First-principles data

When In2PAs (space group R3m, #160) is calculated with DFT-PBEsol (remark: without LO-TO splitting), the maximum zone-center phonon frequency (no LO-TO splitting) is 318 cm⁻¹.
When W2GaP (space group P4mm) is calculated with DFT-PBEsol, the bulk modulus is 193 GPa.